| crystal | symmetry | system | functional | remark | result |
|---|---|---|---|---|---|
| Al3Cu | R-3m | - | GGA-PBEsol | - | density of states within about 0.4 eV of the Fermi level 0.386 states/eV per atom |
| ordered BaZnGe0.5Sn0.5 | P-6m2 | Bi_Sn, 1/4 substitution | r2SCAN+SOC | - | density of states within about 0.4 eV of the Fermi level 0.367 states/eV per atom |
| AuC2SiTa4 | P-6m2 | - | MACE-MPA-0 (machine-learned potential) | - | formation energy -0.51 eV/atom |
| Hf5AlSn2 | C2/c | neutral Sn vacancy, 32-atom cell, from the pure elements | HSE | doubtful: it includes the strain energy of another functional's geometry | formation energy 3.71 eV |
| H3LiO2 | C2/m | - | RS-DDH | - | theoretical widest gap near the Fermi level 9.303 eV; theoretical gap between filled and empty levels 9.303 eV |
| S4SnTl2Zn | C2 | - | r²SCAN | - | theoretical band gap 2.18 eV |
| MoIrAl | - | (001) film, about 11 Å thick ({10-10} on the underlying hexagonal axes), with Ru for the outermost Al | HSE | - | theoretical band gap 0.00 eV |
| TaNbW4 | P-3m1 | Ti substituting for Ta, 1 in 6 | GGA-PBEsol | - | density of states within about 0.4 eV of the Fermi level 0.525 states/eV per atom |
| BiSc4Se2Te | I-4m2 | - | PET-OMat-S (machine-learned potential) | - | bulk modulus 68 GPa |
| AgCu5P | P4/mmm | O_P, 1/4 substitution | r²SCAN | - | substitution energy 0.31 eV |
| AsGa7P3Sb3 | P1 | neutral V_P (site 1 of 3), 42-atom supercell, referenced to the pure elements | PET-OMat-S (machine-learned potential) | - | formation energy 2.79 eV |
| BaLaNiBiO6 | Cm | - | r²SCAN | - | lattice constant a 9.907 Å; lattice constant b 5.755 Å; lattice constant c 5.830 Å |
| B7W6Zr | C2/c | far configuration | HSE12 | - | density of states within about 0.4 eV of the Fermi level 0.277 states/eV per atom |
| (11-20)-oriented ordered In0.5Ga1.5NAs surface | P3m1 | thickness t = 5.4 Å | GGA-PBEsol | doubtful: the cells may differ in a second way, such as a distortion that only some of them made, so their differences needn't come from the stated change | surface energy 0.27 J/m2 |
| Cd2MgS6Zn3 | Pm | - | GGA-PBEsol | - | formation energy -0.82 eV/atom |
| Cu4RbSe3 | P4/mmm | Cd_Cu, 1/16 substitution | r²SCAN | doubtful: this method may have relaxed the cell to another structure than the given one | lattice constant a 4.056 Å; lattice constant c 10.19 Å; mean distance from the doped site to its 9 nearest neighbours 2.990 Å; change in volume per atom 4.068 % |
| (1 0 0)-oriented Al2CaCu2 surface | I4/mmm | thickness t = 4.1 Å | HISS | - | work function 3.47 eV |
| Cu2ZnSiO4 | C2/m | (010) surface, 4.2 Å film | HSE12 | - | theoretical smallest direct gap 2.048 eV |
| MgTi2Sn | P4/mmm | In substituting for Mg, 1 in 8 | WC | doubtful: it includes the strain energy of another functional's geometry | substitution energy -0.28 eV |
| (11-20)-oriented AlAuHf surface | P-6m2 | thickness t = 6.6 Å | MS1 | - | surface energy 1.83 J/m2 |
| (1 0 0)-oriented BrNZn2 surface | Pna21 | thickness t = 9.3 Å | HSE | - | ionization potential 6.32 eV |
| CuNb2O6 | P-1 | Au_Cu, 1/4 substitution | r²SCAN | not the ground state | substitution energy 1.90 eV |
| Ag2LiPSe4 | I-42m | - | r2SCAN+D4 | - | onset of strong absorption (10 per μm) 2.059 eV; reflectance at 589 nm 27.99 %; refractive index at 589 nm 3.148; extinction coefficient at 589 nm 0.530; refractive index at 193 nm 1.922; extinction coefficient at 193 nm 1.125 |
| Al2Lu3Ru4Sc3 | I4/mmm | - | PET-OMAD-S (machine-learned potential) | - | transverse speed of sound in a polycrystal 2.564 km/s; elastic Debye temperature 324.8 K |
| AgBiNi2Pd4 | P4/mmm | - | PET-OMat-S (machine-learned potential) | - | formation energy -0.02 eV/atom |
| CuFe3Pt4 | P4/mmm | - | LDA (VWN) | - | density of states within about 0.4 eV of the Fermi level 0.846 states/eV per atom; spin polarisation near the Fermi level -14.33 %; largest spin moment on one atom 2.800 μB |
| Co4Hf3Si4 | Immm | neutral V_Co, simulation box of 33 atoms | GGA-PBEsol | - | density of states within about 0.4 eV of the Fermi level 0.634 states/eV per atom |
| GaAl4P2Sb3 | Cm | (010) surface, 8.3 Å film | GGA-PBEsol | - | surface energy 0.66 J/m2 |
| Al4Co2Rh | R-3m | - | PET-OMat-S (machine-learned potential) | - | shear modulus (Hill average) 78.83 GPa; Young's modulus (Hill average) 199.8 GPa; elastic constant C11 261.7 GPa; elastic constant C12 94.68 GPa; elastic constant C13 83.27 GPa; elastic constant C33 242.2 GPa |
| GaRu2Sc3 | P4/mmm | - | GGA-PBEsol | - | elastic constant C33 176.8 GPa; elastic constant C44 58.72 GPa; Poisson's ratio (Hill average) 0.295; longitudinal speed of sound in a polycrystal 5.541 km/s; transverse speed of sound in a polycrystal 2.990 km/s; elastic Debye temperature 388.9 K |
| Ga2HfPd4Sc | P-6m2 | neutral V_Ga, simulation box of 32 atoms | GGA-PBEsol | - | density of states within about 0.4 eV of the Fermi level 0.538 states/eV per atom |
| ordered AlP0.5Sb0.5 | R3m | Ge_Sb (site 2 of 2), 1/8 substitution | GGA-PBEsol | doubtful: the moment doesn't fit the electron count, so bands are partly filled on this k-mesh | net spin moment of the cell 0.513 μB; largest spin moment on one atom 0.052 μB |